GaAl4P5 (I-4m2) was studied in r²SCAN, where its stiffness matrix element C13 equals 66.27 GPa, its stiffness matrix element C33 equals 138.0 GPa, its stiffness matrix element C44 equals 68.33 GPa, its Poisson's ratio (Hill) equals 0.254, its empirically estimated Vickers hardness equals 8.023 GPa and its polycrystalline longitudinal sound velocity equals 7.726 km/s.
Within r²SCAN, FePt₅ (P4/mmm) is found to have a stiffness matrix element C13 of 201.2 GPa, a stiffness matrix element C33 of 336.3 GPa, a stiffness matrix element C44 of 78.99 GPa, a maximum local spin moment of 3.317 μB, a Poisson's ratio (Hill) of 0.365 and a polycrystalline longitudinal sound velocity of 4.257 km/s.
Within r²SCAN, RePd₂Co (I4/mmm) is found to have a stiffness matrix element C13 of 205.1 GPa, a stiffness matrix element C33 of 398.9 GPa, a stiffness matrix element C44 of 159.8 GPa, a Poisson's ratio (Hill) of 0.316, a polycrystalline longitudinal sound velocity of 5.479 km/s and a transverse acoustic velocity vT in polycrystalline form of 2.840 km/s.
BeCd₄Te₅ (I-4) was studied in GGA-PBEsol, where its stiffness matrix element C13 equals 37.41 GPa, its stiffness matrix element C33 equals 60.50 GPa, its stiffness matrix element C44 equals 23.71 GPa, its Poisson's ratio (Hill) equals 0.327, its polycrystalline longitudinal sound velocity equals 3.413 km/s and its transverse acoustic velocity vT in polycrystalline form equals 1.730 km/s.
Within GGA-PBEsol, AgLi2IrH6 (P-3m1) is found to have a stiffness matrix element C13 of 2.54 GPa, a stiffness matrix element C33 of 197.8 GPa, a stiffness matrix element C44 of 0.95 GPa and a Poisson's ratio (Hill) of 0.331.
Within r²SCAN, Sc₂ZrCo₃ (P4/mmm) (remark: doubtful) is found to have a stiffness matrix element C13 of 59.60 GPa, a stiffness matrix element C33 of 209.9 GPa, a stiffness matrix element C44 of 64.39 GPa, a μ_orb of the most magnetic element of 0.031 μB, a Poisson's ratio (Hill) of 0.243 and a polycrystalline longitudinal sound velocity of 5.726 km/s.
Au2Se (P-3m1) was studied in optPBE-vdW, where its stiffness matrix element C13 equals 88.90 GPa, its stiffness matrix element C33 equals 108.4 GPa, its stiffness matrix element C44 equals 41.66 GPa, its Poisson's ratio (Hill) equals 0.399, its polycrystalline longitudinal sound velocity equals 3.053 km/s and its transverse acoustic velocity vT in polycrystalline form equals 1.252 km/s.
Cd4ZnSTe4 (R3m) was studied in GGA-PBEsol, where its stiffness matrix element C13 equals 30.76 GPa, its stiffness matrix element C33 equals 78.03 GPa, its stiffness matrix element C44 equals 13.59 GPa, its Poisson's ratio (Hill) equals 0.343, its polycrystalline longitudinal sound velocity equals 3.418 km/s and its transverse acoustic velocity vT in polycrystalline form equals 1.673 km/s.
Within GGA-PBEsol, ZrPt₃ (I4/mmm) (on the lattice of ZrAl3) is found to have a stiffness matrix element C13 of 105.0 GPa, a stiffness matrix element C33 of 209.4 GPa, a stiffness matrix element C44 of 65.39 GPa, a Poisson's ratio (Hill) of 0.307, a polycrystalline longitudinal sound velocity of 4.010 km/s and a transverse acoustic velocity vT in polycrystalline form of 2.115 km/s.
TlGeS₃ (P-31m) was studied in r2SCAN+D3(BJ), where its stiffness matrix element C13 equals 9.38 GPa, its stiffness matrix element C33 equals 33.14 GPa, its stiffness matrix element C44 equals 6.44 GPa and its Poisson's ratio (Hill) equals 0.292.
Within GGA-PBEsol, RbTlSc₂Te₄ (P-6m2) is found to have a stiffness matrix element C13 of 23.67 GPa, a stiffness matrix element C33 of 66.39 GPa, a stiffness matrix element C44 of 23.52 GPa, a Poisson's ratio (Hill) of 0.259, a polycrystalline longitudinal sound velocity of 3.261 km/s and a transverse acoustic velocity vT in polycrystalline form of 1.859 km/s.
Mg2LuSbO6 (R3) was studied in BEEF-vdW, where its stiffness matrix element C13 equals 81.90 GPa, its stiffness matrix element C33 equals 228.0 GPa, its stiffness matrix element C44 equals 85.41 GPa, its Poisson's ratio (Hill) equals 0.258, its polycrystalline longitudinal sound velocity equals 6.400 km/s and its transverse acoustic velocity vT in polycrystalline form equals 3.654 km/s.